BaRh3GeB [Cmcm, orthorhombic]
functional: r2SCAN meta-GGA
resistivity times mean free path along worst axis: 48.7 ×10⁻¹⁶ Ω m²